Computed values

ZnRu2(NH3)6Br7 (No. 11) | r²SCAN+rVV10 | formation energy -0.55 eV per atom
manganous fluoride (No. 137) | r²SCAN+U | formation energy -2.93 eV per atom; vs expt.: MnF2 (P42/mnm): formation enthalpy -189 kcal/mol (single crystal, 298 K)
ScTeCl (No. 59) | r²SCAN+rVV10 | formation energy -1.87 eV per atom
BaMgRu2O8 (No. 147) | r²SCAN shifted to the HSE06 gap | refractive index at long wavelengths 2.06 | electronic permittivity 4.26 | refractive index at 589 nm 2.18 | birefringence at long wavelengths 0.069 | birefringence at 589 nm 0.073 | onset of direct absorption at 1 per μm 2.64 eV
FeRh2Ir (Cmmm) | r²SCAN | computed band gap with spin-orbit coupling 0.00 eV
YNi2Si (No. 62) | r²SCAN | colour CIELAB (L*) 80 | colour CIELAB (a*) -1 | colour CIELAB (b*) 7 | colour CIELAB (C*) 7
kappa-phase Zr9Mo4Fe | r²SCAN | field gradient Vzz (Fe) 5.50 ×10²¹ V/m² | field gradient's asymmetry (Fe) 0.00
ScHf5Zr6 (No. 65) | r²SCAN | unscreened plasma energy of free electrons 4.34 eV | least unscreened plasma energy over polarisations 4.28 eV | lowest plasmon 16.34 eV | plasmonic quality −ε1/ε2 at 633 nm 0.39 | sunlight absorbed by an opaque piece 38 % | daylight through a 10 nm film 29 %